DFT (r2SCAN) run on hexagonal MoOs6Si (P-6m2) finished: crystal density = 18.68 g/cm³, E_hull (compound itself excluded from the hull) = 266 meV per atom, cohesive energy (E_coh) = 7.24 eV/atom, DOS(E_F) = 1.28 per eV per atom
r2SCAN+rVV10 run on tr6-CaSi2 finished: crystal density = 2.46 g/cm³, E_hull (compound itself excluded from the hull) = -16 meV per atom, cohesive energy (E_coh) = 4.39 eV/atom, DOS(E_F) = 0.15 per eV per atom [observed: density 2.5 g/cm³ (298 K)]
DFT (r2SCAN) run on Ba2PbIrO6 (C2/m) finished: crystal density = 8.03 g/cm³, E_hull (compound itself excluded from the hull) = 32 meV per atom, cohesive energy (E_coh) = 4.98 eV/atom
DFT (r2SCAN) run on tetragonal CuCd2AlTe4 (I-4) finished: crystal density = 5.52 g/cm³, E_hull (compound itself excluded from the hull) = 4 meV per atom, cohesive energy (E_coh) = 2.83 eV/atom
r2SCAN+rVV10 run on tetragonal Sr2IBrF2 (P4mm) finished: crystal density = 4.88 g/cm³, E_hull (compound itself excluded from the hull) = 7 meV per atom, cohesive energy (E_coh) = 4.73 eV/atom
r2SCAN+rVV10 run on vacancy-ordered double perovskite Rb2TeI6 (P4/mnc) finished: crystal density = 4.59 g/cm³, E_hull (compound itself excluded from the hull) = -54 meV per atom, cohesive energy (E_coh) = 2.32 eV/atom
DFT (r2SCAN) run on cubic Hg3S2F2 (I2_13) finished: crystal density = 8.53 g/cm³, E_hull (compound itself excluded from the hull) = -52 meV per atom, cohesive energy (E_coh) = 2.19 eV/atom [observed: density 8.68 g/cm³ (cubic, calculated from lattice parameter, X-ray density)]
DFT (r2SCAN) run on orthorhombic Zr2OsB6 (Pbam), no spin finished: crystal density = 8.24 g/cm³, cohesive energy (E_coh) = 7.04 eV/atom, DOS(E_F) = 0.193 per eV per atom
r2SCAN+rVV10 run on YPtBr (P4/nmm) finished: crystal density = 8.66 g/cm³, E_hull (compound itself excluded from the hull) = 152 meV per atom, cohesive energy (E_coh) = 5.47 eV/atom, DOS(E_F) = 0.51 per eV per atom
r2SCAN+U run on tetragonal CaLaNiO4 (I4mm) finished: crystal density = 5.78 g/cm³, E_hull (compound itself excluded from the hull) = 38 meV per atom, DOS(E_F) = 0.12 per eV per atom
r2SCAN+rVV10 run on orthorhombic Zn(OH)2 (Pna2_1) finished: crystal density = 3.94 g/cm³, cohesive energy (E_coh) = 3.69 eV/atom [observed: Zn(OH)2 (orthorhombic, P212121): density 3.05 g/cm³ (298 K)]
DFT (r2SCAN) run on trigonal NaCaBiF6 (P3) finished: crystal density = 5.56 g/cm³, E_hull (compound itself excluded from the hull) = -13 meV per atom, cohesive energy (E_coh) = 4.45 eV/atom
r2SCAN+U run on rhombohedral KCuNiF6 (R-3m) finished: crystal density = 3.92 g/cm³
DFT (PBE) run on tetragonal HoNbRu4Ge2 (I4_1/amd), no spin finished: crystal density = 10.77 g/cm³
r2SCAN+U run on trigonal Ag3Cr2F12 (P-3) finished: crystal density = 3.13 g/cm³, E_hull (compound itself excluded from the hull) = 40 meV per atom
r2SCAN+D4 run on SbBr4Cl (P-1) finished: crystal density = 3.77 g/cm³
DFT (r2SCAN) run on rhombohedral Ca3LaCu (R-3m) finished: crystal density = 2.81 g/cm³, cohesive energy (E_coh) = 2.85 eV/atom
DFT (r2SCAN) run on orthorhombic Ca2C (Pnma) finished: crystal density = 2.68 g/cm³, E_hull (compound itself excluded from the hull) = 425 meV per atom, cohesive energy (E_coh) = 3.66 eV/atom
DFT (r2SCAN) run on monoclinic Cs2CoVO5 (P2_1) finished: crystal density = 4.08 g/cm³, E_hull (compound itself excluded from the hull) = 71 meV per atom, cohesive energy (E_coh) = 4.86 eV/atom
DFT (r2SCAN) run on OsAl2 (I4/mmm) finished: crystal density = 9.79 g/cm³, E_hull (compound itself excluded from the hull) = -98 meV per atom, cohesive energy (E_coh) = 5.73 eV/atom
r2SCAN+U+rVV10 run on rhombohedral FeCl3 (R-3c) finished: crystal density = 3.19 g/cm³, E_hull (compound itself excluded from the hull) = 67 meV per atom [observed: FeCl3 (R-3): density 2.9 g/cm³ (given as specific gravity)]
r2SCAN+U run on monoclinic AgCoF3 (P2_1/m) finished: crystal density = 5.99 g/cm³, E_hull (compound itself excluded from the hull) = 13 meV per atom
rev-vdW-DF2 run on tetragonal Pt2SeBr2 (I-4m2) finished: crystal density = 8.44 g/cm³
r2SCAN+U run on orthorhombic Co2OF3 (Imma) finished: crystal density = 4.78 g/cm³, E_hull (compound itself excluded from the hull) = 60 meV per atom